Calculated properties

crystal, symmetry, case, functional, remark, result
CaB4O6F2, P-1, holes, r2SCAN with spin–orbit coupling, "The holes are so heavy that they may hop rather than move in bands, which the calculation assumes", peak relaxation-time-normalized power factor at 300 K 8.6 ×10¹⁰ W/(m K² s); peak relaxation-time-normalized power factor at 600 K 6.9 ×10¹⁰ W/(m K² s); peak relaxation-time-normalized power factor at 900 K 5.3 ×10¹⁰ W/(m K² s)
Sr2MgSbAs, Cmc21, conduction electrons, HSE06 with spin–orbit coupling, -, peak relaxation-time-normalized power factor at 300 K 5.1 ×10¹⁰ W/(m K² s); peak relaxation-time-normalized power factor at 600 K 14 ×10¹⁰ W/(m K² s); peak relaxation-time-normalized power factor at 900 K 28 ×10¹⁰ W/(m K² s)
Ba3Sr4O7, Immm, conduction electrons, r2SCAN with spin–orbit coupling, -, peak relaxation-time-normalized power factor at 300 K 8.3 ×10¹⁰ W/(m K² s); peak relaxation-time-normalized power factor at 600 K 23 ×10¹⁰ W/(m K² s); peak relaxation-time-normalized power factor at 900 K 44 ×10¹⁰ W/(m K² s)
Ca2ZnP2, Cmc21, conduction electrons, HSE06 with spin–orbit coupling, -, maximum S²σ/τ at 300 K for abs(S) ≥ 100 μV/K 4.4 ×10¹⁰ W/(m K² s); maximum S²σ/τ at 600 K for abs(S) ≥ 100 μV/K 14 ×10¹⁰ W/(m K² s)